DFT results

Formula & Space group & System & Theory & Result \\
\hline
monoclinic ordered Cd$_{0.6}$Hg$_{0.4}$Te & No. 8 & point defect As$_\text{Te}$ (site 2 of 5), 1 in 15 & DFT-r2SCAN & unit-cell parameter a 15.31 Å; lattice parameter b 4.623 Å; lattice parameter c 11.29 Å; avg. dopant–NN distance (4 neighbors) 2.587 Å; atomic volume change ΔΩ/Ω$_0$ -1.762 % \\
pyrite-type IrO$_2$ & - & point defect H$_\text{O}$, 6.25% H & DFT-r2SCAN & unit-cell parameter a 4.869 Å; avg. dopant–NN distance (3 neighbors) 1.946 Å; atomic volume change ΔΩ/Ω$_0$ -0.697 % \\
zircon-type ZrSiO$_4$ & - & point defect Sc$_\text{Zr}$, 25% Sc & DFT-r2SCAN & unit-cell parameter a 6.614 Å; lattice parameter c 6.003 Å; avg. dopant–NN distance (8 neighbors) 2.226 Å; atomic volume change ΔΩ/Ω$_0$ -0.043 % \\
hexagonal Ti$_3$SiGe$_2$ & No. 194 & point defect Ta$_\text{Ti}$ (next to 6 Ge), 1 in 18 & DFT-r2SCAN & unit-cell parameter a 3.582 Å; lattice parameter c 18.61 Å; avg. dopant–NN distance (6 neighbors) 2.604 Å; atomic volume change ΔΩ/Ω$_0$ 0.226 % \\